* HfCoNiSi3 [R3m], (0001) biaxial strain, ε = -0.5%: PBEsol volume 14.2 Å³ per atom
* LuAlTa2O8 [P2/m]: PET-OMAD-S (machine-learned potential) volume 11.5 Å³ per atom
* Hf2TaCN [R3m]: PBEsol volume 13.4 Å³ per atom
* Mg5Ni [P4/mmm]: LDA volume 18.6 Å³ per atom
* W3NbC4 [Cmm2]: rVV10 volume 11.0 Å³ per atom
* AsF3 [Ama2]: rVV10 volume 16.1 Å³ per atom
* InGeS3 [C2/m], (001) biaxial strain, ε = -2%: r2SCAN+D3(BJ) volume 22.3 Å³ per atom
* LiGeN [P63mc]: r2SCAN volume 12.0 Å³ per atom
* V2TaIr [P42/mmc]: HSE06 volume 14.6 Å³ per atom
* Al2BP3 [P3m1], (0001) biaxial strain, ε = -1%: PBEsol volume 17.1 Å³ per atom
* Cu2HgSiSe4 [I-42m]: r2SCAN volume 22.5 Å³ per atom
* CrBiO4 [C2/c]: r2SCAN+rVV10 volume 12.5 Å³ per atom
* La4Se5S [P-1]: SCAN+rVV10 volume 33.5 Å³ per atom
* Al4As2PSb [I-4]: MS1 volume 24.0 Å³ per atom
* Sc3Al2N5 [I4/mmm]: PET-OMAD-S (machine-learned potential) volume 10.2 Å³ per atom
* SnGe2Se6 [C2/c]: r2SCAN volume 29.2 Å³ per atom